Crystal, Symmetry, System, Functional, Remark, Result, experiment
Bi₂OS₂, P4/nmm, -, DFT (LDA), -, average volume per atom 21.1 A^3/atom, -
Cs3H2F, P-3m1, -, TASK, -, calculated smallest valence-to-conduction band gap at the same k-point 5.197 eV, -
PdCuV₆, Pm-3, -, SCAN, -, average volume per atom 13.1 A^3/atom, -
YSbV₂O₈, P2, -, hybrid DFT (HSE06), without LO-TO splitting, highest optical phonon frequency at Γ 985 cm-1, -
ZnBaAsF, P4/nmm, -, DFT-PBEsol, -, average volume per atom 20.7 A^3/atom, -
Cu₅Ag, P4/mmm, +0.75% uniaxial strain along [110], PET-OMAD-S (machine-learned potential), -, lowest zone-center optical phonon frequency (negative if imaginary) 79.90 cm-1, -
beta-HfMo2O8, C2/c, +3% uniaxial strain along [100], DFT (r2SCAN), -, average volume per atom 12.9 A^3/atom, -
Cd₂ZnSTe₂, C222, -, hybrid DFT (HSE06), -, calculated band-gap energy 0.97 eV, -
Cs2Au6Se3S, Cm, -, DFT (r2SCAN), -, transverse sound velocity vt of the polycrystalline aggregate 0.814 km s⁻¹; Debye temperature derived from elastic moduli 86.24 K, -
KSe, P63/mmc, -, hybrid DFT (HSE06), -, lowest zone-center optical phonon frequency (negative if imaginary) 38.65 cm-1, -
CoPdP, P4/nmm, -, N12, without LO-TO splitting, highest optical phonon frequency at Γ 457 cm-1, -
TiTe₃, P2₁/m, -, LDA (VWN), -, electronic density of states near the Fermi level (within about 0.4 eV) 0.405 states/eV per atom, -
CuPdScGe₂, I-4m2, -2.4% biaxial strain in the (001) plane, WC, -, electronic density of states near the Fermi level (within about 0.2 eV) 0.379 states/eV per atom; strain energy 8.890 meV/atom; avg. in-plane stress (+ = tension) -3.606 GPa, -
YSc₂Ba, P4/mmm, -, hybrid DFT (HSE06), -, calculated band-gap energy 0.00 eV, -
Ti3Pt, Pm-3n, -, WC, -, electronic density of states near the Fermi level (within about 0.2 eV) 1.272 states/eV per atom, -
Cs2CoF6, Fm-3m, -, PBEsol+SOC, -, electronic density of states near the Fermi level (within about 0.4 eV) 0.482 states/eV per atom; maximum local spin moment 0.799 μ_B; largest absolute orbital contribution to an atom's magnetic moment 0.204 μ_B, -
Al₃MoNbTi₃, P4mm, -, SevenNet-l3i5 (machine-learned potential), doubtful: it relaxed to a cell whose proportions differ from the given one's by over 8%; without LO-TO splitting, highest optical phonon frequency at Γ 329 cm-1, -
SnLa₂SrO₆, R3, -, r²SCAN+D3(BJ), -, direction-averaged optical dielectric constant 4.010; directionally averaged long-wavelength refractive index 2.002; birefringence n∥ − n⊥ relative to the optic axis -0.065, -
CaGe₂AsP, P2/m, -, r²SCAN+rVV10, -, heat of formation -0.49 eV atom⁻¹, -
Al₂Sr₃O₆, I4/mmm, -, GW (G0W0 from r²SCAN), -, calculated band-gap energy 4.00 eV, Al2Sr3O6 (Pa-3): band gap = 6.3 eV
WO₂, Fm-3m, "+1% biaxial strain in the (001) plane, other dimensions held", MS2, -, electronic density of states near the Fermi level (within about 0.2 eV) 1.535 states/eV per atom; mean magnitude of the group velocity on the Fermi surface 1.909 10⁵ m/s, -
Al₃GaIn₄Sb₈, P-4m2, -, DFT (r2SCAN), -, direction-averaged hole mass mh (harmonic mean) 0.103 m₀, -
Sn₂AuCa₃, P4/mmm, -, r²SCAN+SOC, -, heat of formation -0.73 eV atom⁻¹, -
ZnNiAs, F-43m, -, DFT (r2SCAN), -, average volume per atom 14.8 A^3/atom, -